Simulation summary

r2SCAN meta-GGA gives As substituting for Se in AuGaSe2 in P42/m (1 in 16) a ΔE<sub>sub</sub> of 1.78 eV. PBEsol+SOC predicts that a (100)-oriented surface of Co<sub>5</sub>Pd<sub>2</sub> in C2/m, #12 (film thickness 8.4 Å) has a computed band-gap energy of 0.00 eV.